## C<sub>15</sub>H<sub>18</sub>N<sub>2</sub>O<sub>3</sub> (space group No. 4)
r2SCAN+rVV10 results
E_above_hull: 131 meV per atom
cohesive energy per atom: 4.88 eV per atom
theoretical density: 1.35 g/cm3

## IrCuZn (space group No. 156)
r²SCAN results
interband part of Im ε(ω) at a photon energy of 3 eV: 14
interband part of Im ε(ω) at a photon energy of 5 eV: 6.8

## Sr<sub>20</sub>Ta<sub>8</sub>O<sub>39</sub> (space group No. 1)
r²SCAN results
D(E<sub>F</sub>): 0.068 per eV per atom

## C22H34N2Ni2O20 (space group P-1)
r2SCAN+rVV10 results
average Bader charge of N: -1.14 e
average Bader charge of H: 0.40 e
average Bader charge of Ni: 1.36 e
average Bader charge of C: 0.51 e
average Bader charge of O: -1.26 e

## double perovskite Ca<sub>2</sub>AlNbO<sub>6</sub>
r²SCAN results
C<sub>46</sub>: 5.3 GPa

## BaNiRhCu (space group No. 160)
r²SCAN results
mean Bader basin volume V<sub>Bader</sub> of Ba: 28.0 Å³
mean Bader basin volume V<sub>Bader</sub> of Ni: 16.0 Å³
mean Bader basin volume V<sub>Bader</sub> of Rh: 23.8 Å³
mean Bader basin volume V<sub>Bader</sub> of Cu: 15.9 Å³

## LuAu3Al7 (space group R-3c)
r²SCAN results
shear modulus of elasticity: 66.8 GPa
modulus of elasticity: 168 GPa
negative ratio of transverse to axial strain: 0.26
theoretical density: 8.18 g/cm3
bulk modulus: 115 GPa
universal anisotropy index A^U: 0.23

## In2WO6 (space group Pnnm)
r²SCAN results
electron density-of-states effective mass: 1.7 m₀
effective conduction band density of states (300 K): 5.5e+19 cm^-3
energy offset of the second conduction band from the first: 0.00 eV
m<sub>h</sub>*: 6.0 m₀
density of states effective mass of holes: 11 m₀
effective density of states for holes at room temperature: 9.5e+20 cm^-3

## CdZn3Se4 (space group P-4m2)
r2SCAN+rVV10 results
bulk modulus B: 64 GPa

## RbOs<sub>2</sub>O<sub>6</sub> (space group No. 227)
r²SCAN results
Os spin moment magnitude (with SOC): 0.59 μ_B

## Hf<sub>3</sub>ZrZn<sub>4</sub> (space group No. 123)
r²SCAN results
5d orbital population per Hf atom (occupied states): 3.6
hafnium 5d band centre (filled states only, Fermi level at zero): -1.99 eV
4d orbital population per Zr atom (occupied states): 3.5
zirconium 4d band centre (filled states only, Fermi level at zero): -1.72 eV
3d orbital population per Zn atom (occupied states): 9.9
zinc 3d band centre (filled states only, Fermi level at zero): -7.41 eV

## CaLaB<sub>12</sub> (space group No. 123)
r²SCAN results
remark: metallic, and in good metals electrons carry most of the heat
Pugh's ductility index (B/G): 1.46
longitudinal acoustic velocity: 9.45 km/s
transverse acoustic velocity: 5.66 km/s
average sound speed v<sub>avg</sub>: 6.26 km/s
θ<sub>Debye</sub>: 860 K
minimum lattice contribution to the thermal conductivity: 2.5 W m-1 K-1